HSE06 run on Ba₃Ti₂O₇ [No. 42] finished: theoretical band gap = 3.89 eV
r²SCAN+rVV10 run on Ba₄In₂O [No. 141], neutral point defect Va(Ba) finished: change of the net moment by a vacancy = 0.00 μB